DD-r2SCAN predicts that N on O's site next to Ti on Zr's site in monoclinic ZrO2 (P21/c) (in its lowest form at each charge) (remark: not checked against measurements) has a P_min (q = -1, E_F at VBM), lowest principal value of the elastic dipole tensor P_ij (P > 0 for expansion) of -9.8 eV, a P_2 (principal elastic dipole components ordered P_1 ≤ P_2 ≤ P_3, positive = expansive), q = -1, E_F = E_VBM of -3.3 eV and a most positive principal value of the elastic dipole tensor for charge state -1, Fermi level pinned at the VBM (positive for an expansive defect) of -1.5 eV.
DD-r2SCAN gives a complex of a N-site vacancy and an In-for-Ga substitution in wurtzite GaN (P6₃mc, hexagonal) (lowest-energy structure taken separately for each charge) (remark: not checked against measurements) an algebraically smallest eigenvalue of P_ij, the elastic dipole tensor, in the 0 charge state (positive if the crystal expands) of 1.3 eV, an intermediate principal elastic dipole component, charge 0 (sign convention: positive = expansive) of 1.6 eV and a maximum eigenvalue of the elastic dipole tensor P_ij for q = 0 (positive = expansive) of 13.5 eV.
HSE06 predicts that a complex of a Zn-site vacancy and a Zn-site vacancy in zincblende ZnSe (F-43m, cubic) (lowest-energy structure taken separately for each charge) (remark: not checked against measurements) has a P_min (q = -2, E_F at VBM), lowest principal value of the elastic dipole tensor P_ij (P > 0 for expansion) of -9.4 eV, a P_2 (principal elastic dipole components ordered P_1 ≤ P_2 ≤ P_3, positive = expansive), q = -2, E_F = E_VBM of -3.3 eV and a most positive principal value of the elastic dipole tensor for charge state -2, Fermi level pinned at the VBM (positive for an expansive defect) of -2.0 eV.
HSEsol predicts that a Pd-for-Zn substitution in wurtzite ZnO (lowest-energy structure taken separately for each charge) (remark: not checked against measurements) has an algebraically smallest eigenvalue of P_ij, the elastic dipole tensor, in the 0 charge state (positive if the crystal expands) of 2.9 eV, an intermediate principal elastic dipole component, charge 0 (sign convention: positive = expansive) of 3.6 eV and a maximum eigenvalue of the elastic dipole tensor P_ij for q = 0 (positive = expansive) of 8.2 eV.
HSE06 predicts that a complex of C at an interstitial site and a substitutional S dopant in diamond cubic Si (Fd-3m, cubic) (lowest-energy structure taken separately for each charge) has a P_min (q = +1, E_F at VBM), lowest principal value of the elastic dipole tensor P_ij (P > 0 for expansion) of -3.9 eV, a P_2 (principal elastic dipole components ordered P_1 ≤ P_2 ≤ P_3, positive = expansive), q = +1, E_F = E_VBM of 1.0 eV and a most positive principal value of the elastic dipole tensor for charge state +1, Fermi level pinned at the VBM (positive for an expansive defect) of 14.1 eV.
r2SCAN gives a substitutional Au dopant in diamond-cubic Ge (Fd-3m, cubic) (lowest-energy structure taken separately for each charge) (remark: the spin is unsure) a P_min (q = -1, E_F at VBM), lowest principal value of the elastic dipole tensor P_ij (P > 0 for expansion) of -5.9 eV, a P_2 (principal elastic dipole components ordered P_1 ≤ P_2 ≤ P_3, positive = expansive), q = -1, E_F = E_VBM of 5.8 eV and a most positive principal value of the elastic dipole tensor for charge state -1, Fermi level pinned at the VBM (positive for an expansive defect) of 5.8 eV.
DD-r2SCAN gives Ta on Hf's site next to interstitial H in monoclinic HfO2 (P21/c) (in its lowest form at each charge) (remark: the supercell may bias an open shell's anisotropy; not checked against measurements) a P_min (q = -1, E_F at VBM), lowest principal value of the elastic dipole tensor P_ij (P > 0 for expansion) of -3.2 eV, a P_2 (principal elastic dipole components ordered P_1 ≤ P_2 ≤ P_3, positive = expansive), q = -1, E_F = E_VBM of 2.3 eV and a most positive principal value of the elastic dipole tensor for charge state -1, Fermi level pinned at the VBM (positive for an expansive defect) of 6.6 eV.
HSE06 gives a complex of a Sn-site vacancy and a Ta-for-Sn substitution in cassiterite (SnO₂) (in the energetically most favorable arrangement on its migration route) (remark: not checked against measurements) a P_min (q = -3, E_F at VBM), lowest principal value of the elastic dipole tensor P_ij (P > 0 for expansion) of 5.8 eV, a P_2 (principal elastic dipole components ordered P_1 ≤ P_2 ≤ P_3, positive = expansive), q = -3, E_F = E_VBM of 10.7 eV and a most positive principal value of the elastic dipole tensor for charge state -3, Fermi level pinned at the VBM (positive for an expansive defect) of 11.7 eV.
DD-r2SCAN predicts that a complex of a substitutional Be dopant and a substitutional B dopant in cubic C (Fd-3m, cubic) (lowest-energy structure taken separately for each charge) has a P_min (q = -1, E_F at VBM), lowest principal value of the elastic dipole tensor P_ij (P > 0 for expansion) of 5.4 eV, a P_2 (principal elastic dipole components ordered P_1 ≤ P_2 ≤ P_3, positive = expansive), q = -1, E_F = E_VBM of 23.1 eV and a most positive principal value of the elastic dipole tensor for charge state -1, Fermi level pinned at the VBM (positive for an expansive defect) of 23.1 eV.
HSE06 predicts that a complex of a Si-for-Hf substitution and an Al-for-Zr substitution in ZrHfO₄ (Pc, monoclinic) (ordered alloy, ground-state structure in each charge state) (remark: not checked against measurements) has a P_min (q = -1, E_F at VBM), lowest principal value of the elastic dipole tensor P_ij (P > 0 for expansion) of -20.7 eV, a P_2 (principal elastic dipole components ordered P_1 ≤ P_2 ≤ P_3, positive = expansive), q = -1, E_F = E_VBM of -7.0 eV and a most positive principal value of the elastic dipole tensor for charge state -1, Fermi level pinned at the VBM (positive for an expansive defect) of 1.3 eV.
DD-r2SCAN predicts that a complex of a Si-for-Al substitution and a Be-for-Al substitution in 2H-AlN (lowest-energy structure taken separately for each charge) (remark: not checked against measurements) has a P_min (q = +1, E_F at VBM), lowest principal value of the elastic dipole tensor P_ij (P > 0 for expansion) of -11.9 eV, a P_2 (principal elastic dipole components ordered P_1 ≤ P_2 ≤ P_3, positive = expansive), q = +1, E_F = E_VBM of -11.9 eV and a most positive principal value of the elastic dipole tensor for charge state +1, Fermi level pinned at the VBM (positive for an expansive defect) of 2.3 eV.
HSE06 predicts that a complex of F at an interstitial site and an Al-for-Si substitution in 4H-SiC (lowest-energy structure taken separately for each charge) (remark: the pair may not be bound; not checked against measurements) has a P_min (q = -2, E_F at VBM), lowest principal value of the elastic dipole tensor P_ij (P > 0 for expansion) of 14.5 eV, a P_2 (principal elastic dipole components ordered P_1 ≤ P_2 ≤ P_3, positive = expansive), q = -2, E_F = E_VBM of 15.3 eV and a most positive principal value of the elastic dipole tensor for charge state -2, Fermi level pinned at the VBM (positive for an expansive defect) of 24.7 eV.